DFT results

GGA-PBEsol gives Si (Fd$\bar{3}$m) (under uniaxial strain perpendicular to (111), in-plane lattice parameters fixed) (remark: not checked against measurements) a uniaxial-strain ideal strength σ$_{ideal}$ at the first Cauchy stress maximum of 20.0 GPa and an engineering strain corresponding to the ideal tensile strength of 18 %.
transition-state theory on r2SCAN+rVV10 gives the reaction HfCp(NMe2)3 → C11H22HfN3* + H* (by C-H scission; HfCp(NMe2)3 = (cyclopentadienyl)tris(dimethylamido)hafnium) at a full inhibitor layer of 3-hexyne (bound by hexyne → C6H9* + ½ H2; 3.4 per nm²) on bare W(110) (1.48 nm² cell, gas at 10 Pa) (remark: not checked against measurements; with estimated vibrations) an activation energy for reaction out of the adsorbed state from the Arrhenius equation at 250 °C of 2.46 eV, a log10 of the forward prefactor in s⁻¹ at 250 °C, with the adsorbed state as the initial state of 8.2, a decadic logarithm of the rate coefficient in s⁻¹ for reaction out of the adsorbed state at 250 °C of -15.5 and a log10 of the reaction probability per surface collision at 250 °C of -27.7.
r2SCAN+rVV10//rev-vdW-DF2 gives incoming Cl atom adsorbed on Ru(0001) with 6.9 Cl per nm² already on the surface (1.02 nm² of surface per periodic cell) (remark: the same calculation in rev-vdW-DF2 missed its lab check on clean surfaces) an adsorption energy (negative values indicate binding) of -2.99 eV and an adsorption energy penalty vs. the clean surface (positive = weaker binding) of 1.21 eV.
scalar-relativistic LDA predicts that the isolated neutral Ge–Lu diatomic system (lowest-energy state found, with respect to the isolated atoms) (remark: not checked against measurements) has an interatomic potential at 2.4 Å of -2.992 eV.